{"compound": "Nb3Ta3C2N", "space_group": "P3", "method": "MS2", "density of states within about 0.2 eV of the Fermi energy [states/eV per atom]": 0.331}
{"compound": "BaAu5", "space_group": "P6/mmm", "method": "PBEsol+SOC", "remark": "doubtful: the k-mesh, or the interpolation on it, may be too coarse", "density of states within about 0.2 eV of the Fermi energy [states/eV per atom]": 0.462}
{"compound": "Hf2Ti2C3N", "space_group": "R3m", "method": "PBEsol", "density of states within about 0.2 eV of the Fermi energy [states/eV per atom]": 0.185}
{"compound": "TaSe2", "system": "sheet, on the lattice of MoSe2", "method": "PBE", "density of states within about 0.2 eV of the Fermi energy [states/eV per atom]": 0.894}
{"compound": "NiPdGe2", "space_group": "Pmc2_1", "system": "-1.5% uniaxial strain along [010]", "method": "PW91", "density of states within about 0.2 eV of the Fermi energy [states/eV per atom]": 0.250}
{"compound": "Cu2Mg Laves phase", "system": "at 5 GPa", "method": "r2SCAN", "density of states within about 0.2 eV of the Fermi energy [states/eV per atom]": 0.397}
{"compound": "NiCu", "space_group": "P4/nmm", "method": "r2SCAN", "density of states within about 0.2 eV of the Fermi energy [states/eV per atom]": 0.795, "mean Fermi speed [10⁵ m/s]": 3.392, "near-E_F spin polarization [%]": -62.77, "largest local spin magnetic moment μ_spin [μ_B]": 0.621}
{"compound": "Al2NI", "space_group": "P-6m2", "method": "LDA", "density of states within about 0.2 eV of the Fermi energy [states/eV per atom]": 0.158}